Computed values

According to HSE06 on r²SCAN geometries, an Sb atom dissolved interstitially in amorphous SiO2 (in charge state -1, EF = (E_VBM + E_CBM)/2, averaged over the most favourable site per cell) (remark: not checked against measurements; a learned potential made the glass) has a solution energy relative to an isolated Sb atom of 2.43 eV.
According to optB88-vdW//rev-vdW-DF2, the surface reaction NH3* + I* → NH2* + HI* on the Si-terminated CoSi2(111) surface (remark: not checked against measurements) has an energy of reaction with all species adsorbed separately of 1.03 eV.
According to r²SCAN+rVV10//rev-vdW-DF2, orthorhombic molybdenum(VI) fluoride (remark: not checked against measurements; has imaginary modes) has a formation energy per atom of -2.7 eV atom⁻¹.
At the RPBE on rescaled r²SCAN geometries level, an isolated [100] nanowire with a diameter of 2.35 nm, made of aluminium (#225) (109-atom repeat unit) (remark: not checked against measurements) shows a per-atom excess energy E_exc vs. bulk (0 K) of 0.165 eV atom⁻¹ and a (E − E_bulk)/A at 0 K (A the nominal surface area) of 0.94 J/m^2.